| compound | symmetry | method | result |
|---|---|---|---|
| LiCrS2 | I4_1/amd, tetragonal | HSE06 | calculated smallest direct band-gap energy E_g,dir 1.11 eV |
| CdSbO2Br | P2_1/m, monoclinic | HSE06 | calculated smallest direct band-gap energy E_g,dir 3.35 eV |
| ZnInPS | P-42_1m, tetragonal | HSE06 | calculated smallest direct band-gap energy E_g,dir 1.84 eV; density 4.42 g/cm³; formation energy ΔE_cp relative to the most competing phases 47 meV per atom |
| Al4Sb2O9 | P321, trigonal | HSE06 | calculated smallest direct band-gap energy E_g,dir 4.96 eV; calculated band gap with SOC 4.22 eV |
| Sr(IO3)2 | Fdd2 | r2SCAN+rVV10 | calculated smallest direct band-gap energy E_g,dir 4.36 eV |
| ilmenite-type CaPbO3 | - | HSE06 | calculated smallest direct band-gap energy E_g,dir 3.18 eV; density 6.83 g/cm³; formation energy ΔE_cp relative to the most competing phases -20 meV per atom |
| SbAsO4 | P2_1/m, monoclinic | HSE06+D3 | calculated smallest direct band-gap energy E_g,dir 4.98 eV; density 4.96 g/cm³; formation energy ΔE_cp relative to the most competing phases 16 meV per atom |
| Cd4Al6O12Se | I-43m, cubic | HSE06 | calculated smallest direct band-gap energy E_g,dir 4.11 eV |
| Li3NbO4 | C2, monoclinic | HSE06 | calculated smallest direct band-gap energy E_g,dir 4.66 eV; density 4.03 g/cm³ |
| Sn2OBr2 | C2/m, monoclinic | HSE06 | calculated smallest direct band-gap energy E_g,dir 3.11 eV |
| LuCuTe2 | P3m1, trigonal | HSE06 | calculated smallest direct band-gap energy E_g,dir 2.15 eV |
| MnCl3 | R3 | HSE06 | calculated smallest direct band-gap energy E_g,dir 1.55 eV |
| BaZnB2O5 | C2, monoclinic | HSE06 | calculated smallest direct band-gap energy E_g,dir 6.01 eV |
| Zn2In(BO3)Br2 | R3, rhombohedral | HSE06 | calculated smallest direct band-gap energy E_g,dir 4.37 eV |
| KLiZnO2 | Pnma, orthorhombic | HSE06 | calculated smallest direct band-gap energy E_g,dir 3.86 eV |
| CaLaO(BO3) | Pnma, orthorhombic | HSE06 | calculated smallest direct band-gap energy E_g,dir 5.49 eV |